Computed values

LaMgAg (P-62m), (11-21)-oriented surface by r2SCAN => surface energy per unit area 0.86 J/m^2
Ca32HfTi7N32 (P1), (011)-oriented surface by r2SCAN => surface energy per unit area 1.14 J/m^2
MgAs4 (P41212) by r²SCAN+rVV10 => calculated density 4.68 g cm⁻³, formation energy ΔEcp relative to the most competing phases -41 meV per atom, atomization energy per atom 3.11 eV atom⁻¹ [experiment: density = 4.62 g/cm³]
hexagonal VB2, (10-11)-oriented surface by r2SCAN => E_vac − EF 4.68 eV [experiment: VB2 (P6/mmm): work function = 4.03 eV (298 K)]
Ca2BiMnO6 (P21/c) by r2SCAN => ΔEf -2.25 eV atom⁻¹
spinel Ni2GeO4, (100)-oriented surface by r2SCAN (remark: with the H2O and NH3 split) => ΔΔE_ads(H2O − NH3) at a metal/metalloid ion site -0.26 eV
BaMg2O3 (Immm) by r2SCAN => high-frequency dielectric constant ε∞ (r2SCAN) 3.54
Sr16Nb7AsO24N8 (Amm2) by r2SCAN => calculated density 5.33 g cm⁻³, formation energy ΔEcp relative to the most competing phases 32 meV per atom, atomization energy per atom 5.86 eV atom⁻¹